r2SCAN gives Al8C3N4 (space group R-3m) a net magnetization of 0.0 μB/atom. PBE gives DyAuIn intermetallic (space group P-62m) (remark: 4f moments left out) a net magnetization of 0.0 μB/atom. PBE predicts that SmTe2 (samarium ditelluride) (space group I4/mmm) (remark: 4f moments left out) has a net magnetization of 0.0 μB/atom. PBE predicts that Cs2Si2S5 (space group I-42m) has a net magnetization of 0.0 μB/atom. r2SCAN predicts that EuNiSi3 (europium nickel silicide) (space group I4mm) has a net magnetization of 1.3 μB/atom. r2SCAN gives half-Heusler PdYSb (space group F-43m) a net magnetization of 0.0 μB/atom. PBE predicts that KBiHf2O6 (potassium bismuth hafnium oxide) (space group R3) has a net magnetization of 0.0 μB/atom. r²SCANh predicts that Cu4Au2O7 (copper gold oxide) (space group C2) has a net magnetization of 0.0 μB/atom. r²SCAN+rVV10 gives RhNbI7 (rhodium niobium iodide) (space group C2/m) a net magnetization of 0.0 μB/atom. PBE predicts that NH4Cl (ammonium chloride) (space group P4/nmm) has a net magnetization of 0.0 μB/atom. HSE06 predicts that NaLi2YSb2 (sodium lithium yttrium antimonide) (space group P-3m1) has a net magnetization of 0.0 μB/atom. r2SCAN predicts that ordered Cs0.5Rb0.5NbCl3 (space group Fm-3m) has a net magnetization of 0.0 μB/atom.